Calculated properties

r²SCAN predicts that C54 TiSi2 with Mg substituted on Si sites at the (131) twin boundary (on the Si site 1.5 Å from the boundary plane, 1 solute atom per 0.73 nm², a < b < c setting) (remark: not checked against measurements) has a segregation energy from a substitutional site in bulk TiSi2 (negative if bound) of -0.47 eV.
r²SCAN gives substitutional P_Si at the coincidence-site interface of C54-structure TiSi2(001) with WC-structured TaN(0001) terminated by Ta (substituting on the most compressed Si site, one solute atom per 1.38 nm², matched at 7:19 surface cells, rotated by 4.2°, TaN strained by -1.2% and -1.8%, with a the shortest axis and c the longest) (remark: not checked against measurements; an idealized interface, with no sites tried inside the TaN; the host has moments that may be an artifact) a segregation energy from a substitutional site in bulk TiSi2 (negative if bound) of 0.01 eV.
r²SCAN gives Al_Ti at the coincidence-site interface between C54 TiSi2(001) and wz-AlN(000-1) terminated by N (substituting on the most open Ti site, one solute atom per 0.79 nm², matched at 4:9 surface cells, rotated by 0.1°, AlN strained by 2.5% and 1.9%, with a the shortest axis and c the longest) (remark: not checked against measurements; an idealized interface, with no sites tried inside the AlN) a segregation energy from a substitutional site in bulk TiSi2 (negative if bound) of -1.02 eV.
r²SCAN predicts that P in place of Si at the coincidence-lattice heterointerface of C54 TiSi2(001) and N-terminated TiN(111) (Si-site substitutional, d = 2.7 Å from the interface plane, solute density 1 per 1.38 nm², commensurate at 7:19 surface cells, rotated through 4.2°, TiN lattice strained by -3.1% and -3.6%, axes labelled so a < b < c) (remark: not checked against measurements; an idealized interface, with no sites tried inside the TiN; may depend strongly on the coverage) has a segregation energy from a substitutional site in bulk TiSi2 (negative if bound) of 0.04 eV.